Q: What does rev-vdW-DF2 give for Si-terminated IrSi(011) slab (axes b < a < c) carrying adsorbed Ir(CH2CHCH2)(CO)?
A: The d_min(Ir–Si), adsorbate Ir to surface Si is 2.29 angstrom, the shortest bond between an Ir atom of the adsorbate and an Ir atom of the surface is 2.71 angstrom, the d_min(C–Si), adsorbate C to surface Si is 1.96 angstrom, the longest C–C bond in the adsorbed species is 1.51 angstrom, the largest Ir-C bond length inside the adsorbate is 2.21 angstrom and the length of the C–O bond in the adsorbed state is 1.16 angstrom.